Simulation summary

Compound & Space group & Case & Method & Remark & Result \\
\hline
Mn$_2$Co$_8$Al$_5$In & P2/m, no. 10 & - & HSE & doubtful: it includes the strain energy of another functional's geometry & ΔH$_f$ -0.3 eV/atom \\
SrSbAsO$_6$ & P312, no. 149 & - & r²SCAN & - & ΔH$_f$ -2.0 eV/atom \\
PtPdSi & Pm, no. 6 & substitutional Co impurity at the Pt site (site 1 of 3), 1 in 12 & HSE & - & density of states N(E) averaged over approximately E$_F$ ± 0.4 eV 0.198 states/eV per atom \\
L12 TaIr3 & Pm-3m & (311) surface, 7.0 Å film & r²SCAN & - & density of states N(E) averaged over approximately E$_F$ ± 0.2 eV 0.878 states/eV per atom \\
MgCr$_5$S$_8$ & I$\bar{4}$m2, no. 119 & neutral Cr monovacancy (6-fold site), 28-atom cell & TM & - & density of states N(E) averaged over approximately E$_F$ ± 0.4 eV 0.271 states/eV per atom; electron spin polarization in an energy window around E$_F$ 99.10 %; M$_{tot}$ per cell 26 μB; max. atomic spin moment m$_s$ 3.201 μB \\
CV$_2$ & Pbcn, no. 60 & - & r²SCAN & - & density of states N(E) averaged over approximately E$_F$ ± 0.4 eV 0.586 states/eV per atom \\
Np$_2$TaRh$_9$ & P$\bar{3}$m1, no. 164 & - & PBEsol+SOC & - & density of states N(E) averaged over approximately E$_F$ ± 0.4 eV 1.506 states/eV per atom; max. atomic spin moment m$_s$ 1.629 μB; magnitude of the largest atomic orbital magnetic moment 1.808 μB; E$_{mix}$ (ref. NpRh$_3$ and TaRh$_3$, both Pm$\bar{3}$m) 12.70 meV/atom \\
TaMo & - & thin (001)-oriented layer, about 11 Å thick ({110} on the underlying cubic axes), with Nb for the outermost Ta & GGA-PBEsol & - & E$_{vac}$ − E$_F$ 4.7 eV \\
CdI2-type VBr2 & P-3m1 & - & HISS & not the ground state & max. atomic spin moment m$_s$ 2.755 μB \\
Sn$_4$TeS$_7$ & P3m1, no. 156 & 2D form, 2 layers & r2SCAN+D3(BJ) & - & cleaving energy 0.3 J/m^2 \\
Ta$_3$NbPt$_5$ & Imm2, no. 44 & - & GGA-PBEsol & - & theoretical VBM–CBM gap 0.0 eV \\
InGa$_6$P$_3$Sb$_4$ & Cm, no. 8 & - & M08-SO & doubtful & theoretical largest spacing between adjacent energy levels near the Fermi level 1.409 eV; theoretical highest occupied to lowest unoccupied eigenvalue gap 1.409 eV \\
PdPtCo$_2$Ge$_2$ & P4mm, no. 99 & neutral Ge antisite on the Co site, 24-atom cell & GGA-PBEsol & - & density of states N(E) averaged over approximately E$_F$ ± 0.4 eV 0.610 states/eV per atom; M$_{tot}$ per cell 0.000 μB; max. atomic spin moment m$_s$ 0.000 μB \\
Ca$_5$Sc$_3$ & Cmmm, no. 65 & - & GGA-PBEsol & - & bulk modulus B$_0$ 26 GPa \\
CdSnAsSb & I2$_1$2$_1$2$_1$, no. 24 & - & HSE & - & theoretical highest occupied to lowest unoccupied eigenvalue gap 0.045 eV \\
Ca$_5$Ir$_3$O$_{12}$ & P$\bar{6}$2m, no. 189 & - & BEEF-vdW & doubtful: the average over energy may be far from the value at the Fermi level itself, and can even change the other way & density of states N(E) averaged over approximately E$_F$ ± 0.4 eV 0.545 states/eV per atom \\
BaMg2AgGe & I4mm & neutral Ge-on-Ag antisite, 25-atom cell & r²SCAN & - & average outward breathing displacement of the defect's nearest neighbours -0.030 Å; maximum displacement of a host atom from its unrelaxed position 0.091 Å \\
MgZn3SSe3 & P3m1 & (11-20) surface, 9.9 Å film & HSEsol & - & E$_{vac}$ − E$_{CBM}$ 3.4 eV \\
CsCaMnCl$_6$ & C2, no. 5 & - & PET-OMat-S (machine-learned potential) & without LO-TO splitting & highest-frequency Γ mode without LO–TO splitting 327 cm^-1 \\
Zn4SSeTe2 & R3m & - & HISS & - & theoretical largest spacing between adjacent energy levels near the Fermi level 1.740 eV; theoretical highest occupied to lowest unoccupied eigenvalue gap 1.740 eV \\
Sn$_5$GeSe$_6$ & C2/m, no. 12 & neutral Sn antisite on the Se site (site 1 of 2), 36-atom cell, from the pure elements & HSE & doubtful: it includes the strain energy of another functional's geometry & defect formation energy 1.6 eV \\
CuHg$_2$BS$_4$(100) slab & I$\bar{4}$, no. 82 & 10.9 Å film & r²SCAN & - & average nearest-neighbor distance 2.098 Å; film thickness measured between the outermost atomic centers 11.36 Å; minimum interatomic distance 1.839 Å \\
NbW$_2$Mo(010) slab & Immm, no. 71 & 6.7 Å film & HSE & - & theoretical VBM–CBM gap 0.0 eV \\
BaAsP$_2$ & P$\bar{1}$, no. 2 & - & HSE & - & ΔH$_f$ -0.8 eV/atom \\